At the r2SCAN-L level, BaSrCu3O5 in C2/m (C2/m order with 80% unlike pairs) (remark: doubtful: it includes the strain energy of another functional's geometry) shows a total energy with respect to the Amm2-ordered phase of -2.877 meV atom⁻¹.
According to rVV10, C12H8O2S in C2/c has an electron band mass of 3.56 m_0.
According to mBEEF, ordered Mg0.5Hg0.25Cd0.25Te in P3m1 has a formation energy per atom of -0.71 eV per atom.
According to DD-r2SCANH, Sr2OTe in P4/nmm has a computed smallest direct gap of 3.414 eV.
According to r²SCAN, CuIn5Se6S2 in R3m has a formation energy per atom of -0.66 eV per atom.
At the PBEsol+DMFT level, the calcium iron lead oxide Ca3Fe2PbO9 in P-3m1 (with the lattice vectors of Ba3Fe2PbO9) shows a largest long-lived d-shell local moment in the paramagnetic state of 3.815 μB and an instantaneous d-shell moment (maximum over sites) of 3.969 μB.
According to HSE, the calcium cobalt iodide Ca2CoI6 in P-31m (under an applied pressure of 1 GPa) has a magnetic moment of 0.33 μB/atom.
At the DFT-LDA level, Ti3SSe5 in Cm shows a V/N of 19.6 Å³ per atom.
According to r²SCAN, TiMoNiRu5 intermetallic in Pmm2 (with the lattice vectors of TiMoNiAl5) has a density of states within about 0.2 eV of the Fermi energy of 0.902 states/eV per atom.
At the GGA-PBEsol level, the magnesium indium iron chloride MgInFeCl6 in P312 shows a density of states within about 0.2 eV of the Fermi energy of 0.740 states/eV per atom, a spin polarization near the Fermi level of -55.66 % and a maximum spin magnetic moment on a single atom of 3.464 μB.
At the GGA-PBEsol level, double perovskite OsCoSr2O6 in I4/m shows a formation energy per atom of -1.89 eV per atom.
At the BEEF-vdW level, Au7Li intermetallic in I4/mmm shows a density of states within about 0.2 eV of the Fermi energy of 0.282 states/eV per atom.